Computed values

formula  space group  system  functional  result
Ca3BCNBr2  Pnma  -  r2SCAN shifted to the HSE06 gap  refractive index extrapolated to infinite wavelength 2.07; electronic contribution to the dielectric constant 4.27; index of refraction at 589 nm 2.16; long-wavelength refractive-index anisotropy 0.182; birefringence at 589 nm 0.240; Vd 15
Mo3Cr3Ga2  Pmm2  -  r2SCAN  ΔHf 0.0 eV/atom
Mg2MnTaO6  P1  -  r2SCAN+U  mean atomic volume 11 Å³ per atom
KCuGa2Cl8  P-3  -  r2SCAN+rVV10  electron band mass 0.50 mₑ
Sc(O2)(PO4)  P21/c  -  r2SCAN  Vzz at the Sc nucleus 2.03 ×10²¹ V/m²; asymmetry parameter η of the Sc EFG tensor 0.75; magnitude of the Sc quadrupole coupling constant 10.8 MHz; maximum scandium nuclear quadrupole resonance (NQR) frequency 2.18 MHz; Vzz at the P nucleus 0.23 ×10²¹ V/m²; asymmetry parameter η of the P EFG tensor 0.81
La6Ru3Au  P21/m  -  r2SCAN  resistivity × MFP, worst axis 40.5 ×10⁻¹⁶ Ω m²
Ag5Au4Al2  P2/m  -  r2SCAN  average interband ε₂ between 800 and 2500 nm 47
Rb2TlGa3F12  R-3m  -  r2SCAN  average Rb Bader charge 0.94 e; average Tl Bader charge 0.90 e; average Ga Bader charge 2.20 e; average F Bader charge -0.78 e
Sr3EuCl8  I4/mmm  -  r2SCAN+rVV10 shifted to the HSE06 gap  absorption threshold for vertical transitions at α = 1 μm⁻¹ 4.08 eV; calculated energy difference ΔE (absorption onset minus band gap) 0.19 eV; absorption threshold for vertical transitions at α = 10 μm⁻¹ 8.77 eV; absorption coefficient at 589 nm from direct transitions 0.00 per μm; limiting efficiency of a 0.5-micrometre-thick solar cell based on the direct absorption spectrum 0.0 %
Zr2MnZn  P4/mmm  -  r2SCAN  unscreened Drude plasma energy 3.95 eV; minimum Drude plasma frequency over polarization directions 3.57 eV; lowest plasmon energy ħω_pl 15.27 eV; −ε1/ε2 at 633 nm 0.14; opaque-surface solar absorptance α_sol 43 %; visible light transmittance of a 10 nm film 28 %
SrMgIn2  Cmcm  -  r2SCAN  magnitude of the Mg quadrupole coupling constant 0.655 MHz; maximum magnesium nuclear quadrupole resonance (NQR) frequency 0.184 MHz; Vzz at the In nucleus 4.99 ×10²¹ V/m²; asymmetry parameter η of the In EFG tensor 0.89; magnitude of the In quadrupole coupling constant 93.2 MHz; maximum indium nuclear quadrupole resonance (NQR) frequency 14.5 MHz
NaInSnCl4  P21/m  -  r2SCAN+rVV10  average Bader volume per Na atom 9.8 Å³; average Bader volume per In atom 33.1 Å³; average Bader volume per Sn atom 28.0 Å³; average Bader volume per Cl atom 34.6 Å³
Ba6TeS5  C2/m  -  r2SCAN+rVV10  calculated smallest same-k valence-to-conduction gap with SOC 2.24 eV
Ruddlesden–Popper Li2CaTa2O7  Pnma  -  r2SCAN  density of states effective mass for electrons 1.9 mₑ; Nc at 300 K 6.4e+19 cm^-3; E_CB2 − E_CB1 0.00 eV; effective mass of holes 5.2 mₑ; hole DOS effective mass 8.1 mₑ; NV (300 K) 5.8e+20 cm^-3
K3Y2ScS6  C2/m  -  r2SCAN+rVV10  mh* along a 0.61 mₑ; hole effective mass along b 0.61 mₑ; effective mass of holes along c* 4.0 mₑ
Pb4AlSb3O13  R3m  -  r2SCAN shifted to the HSE06 gap  refractive index perpendicular to the c axis at 589 nm 2.28; n (E ∥ c, λ = 589 nm) 2.30
CaSnTeO6  P-31c  -  r2SCAN  me* in the ab plane 0.40 mₑ; electron m* (∥ c) 0.56 mₑ
Ag2PO4  P21/m  -  r2SCAN  nearest-neighbour P–O distance 1.51 Å; nearest-neighbour Ag–O distance 2.11 Å
Ti6P2N  C2/m  -  r2SCAN  CIE L* 78; CIE 1976 a* coordinate 0.00; b* value 3; CIELAB chroma C* 3
PdPtAgZn  P4mm  -  r2SCAN  resistivity × MFP, worst axis 10.3 ×10⁻¹⁶ Ω m²
Y3NiSn3Ge2  P-62m  119Sn Mössbauer spectrum  r2SCAN  Sn isomer shift relative to CaSnO3 or SnO2 2.04 mm/s; quadrupolar splitting for Sn 1.12 mm/s; Vzz at the Sn nucleus -13.1 ×10²¹ V/m²; asymmetry parameter η of the Sn EFG tensor 0.44
Sr5Ga2Bi  I4/mcm  -  r2SCAN  calculated Eg 0.0 eV
Mg2ZnAs2  Ibam  -  r2SCAN shifted to the HSE06 gap  na(589 nm) 3.99; nb(589 nm) 4.07; n (E ∥ c, λ = 589 nm) 4.19
LuTiO3Br  C2/m  -  r2SCAN  magnitude of the Ti quadrupole coupling constant 20.3 MHz; maximum titanium nuclear quadrupole resonance (NQR) frequency 4.03 MHz; Vzz at the Br nucleus 3.48 ×10²¹ V/m²; asymmetry parameter η of the Br EFG tensor 0.86; magnitude of the Br quadrupole coupling constant 25.9 MHz; maximum bromine nuclear quadrupole resonance (NQR) frequency 14.5 MHz